Within r2SCAN, Li3Ba2NbN4 (C2/c) is found to have a high-frequency dielectric constant of 5.52, a lattice contribution to the static dielectric constant of 12.7, a refractive index n of 2.35, a birefringence of 0.047, a reflectance R (hν < Eg) of 0.162 and an electronic polarisability of 22.1 Å³ per formula unit.